First-principles data

LDA run on VSn3SSe7 [Pm] finished: density of states within about 0.4 eV of the Fermi energy = 0.395 states/eV per atom, spin polarization around the Fermi energy = 43.45 %, max. atomic spin moment ms = 1.012 μ_B
HISS run on intermetallic Hf5VRu4 [No. 123] (remark: not the ground state; doubtful) finished: density of states within about 0.2 eV of the Fermi energy = 0.355 states/eV per atom
r2SCAN+SOC run on tantalum tungsten molybdenum nitride Ta2W3MoN6 [No. 8], W(Ta)^× center (site 2 of 2), periodic cell with 36 atoms finished: density of states within about 0.4 eV of the Fermi energy = 0.461 states/eV per atom
HSE06 run on intermetallic La2Pd4GaAl3 [No. 21], V(Al)^× center (4-fold site), periodic cell with 30 atoms finished: density of states within about 0.4 eV of the Fermi energy = 0.548 states/eV per atom
rVV10 run on indium aluminum telluride InAlTe3 [No. 160] finished: formation energy = -0.26 eV atom⁻¹
PBEsol+DMFT run on MnCoSb [Fm-3m], Si substituting for Sb (site 1 of 2), 1 in 8 finished: largest paramagnetic-state d-shell local moment at long times = 3.611 μ_B, largest instantaneous d-electron local moment = 3.742 μ_B
r2SCAN run on GeSi12C [No. 160], P(Ge) center, 1/4 substitution finished: substitution energy = 0.03 eV
HSE06 run on CaHOAt [No. 12] finished: a-axis lattice constant = 12.60 angstrom, b = 4.180 angstrom, c lattice constant = 7.291 angstrom, ρ_calc = 4.891 g/cm³, average distance from each atom to its closest neighbor = 1.838 angstrom, lattice angle β of the conventional cell = 109.2 °